Computed values

Task: estimate the r²SCAN+rVV10 result for WCl5 adsorbed on a full inhibitor layer of acetic acid (bound by AcOH → C2H3O2* + ½ H2; 5.6 per nm²), less one molecule per cell, on bare TiN(100) (1.78 nm² cell) (remark: not checked against measurements).
Answer: non-dissociative adsorption energy (negative if bound) -2.83 eV

Task: estimate the optB88-vdW//r²SCAN+rVV10 result for H2 adsorbed on a full inhibitor layer of butyltrihydroxysilane (bound by Si(nBu)(OH)3 → SiC4H11O3* + H*; 2.8 per nm²) on SiOCH model surface of methylated a-SiO2 (2.8 Si-CH3/nm², 1.4 OH/nm²) (1.45 nm² cell) (remark: r2SCAN+rVV10 missed its lab check on layers' densities and losses; one patch of a glass that a learned potential made; the slab may have a lower form).
Answer: non-dissociative adsorption energy (negative if bound) -0.12 eV

Q: What does HSE06-D3(BJ)//r²SCAN+rVV10 give for (cyclopentadienyl)tris(dimethylamido)hafnium adsorbed on a full inhibitor layer of trimethoxy(phenyl)silane (bound by SiPh(OMe)3 + H* → SiC8H11O2* + CH4O; 2.5 per nm²), less one molecule per cell, on a-HfO2 (6.7 OH/nm²) (1.19 nm² cell) (remark: not checked against measurements; one patch of a glass that a learned potential made; the reference layer relaxed to a lower form)?
A: The non-dissociative adsorption energy (negative if bound) is -1.15 eV.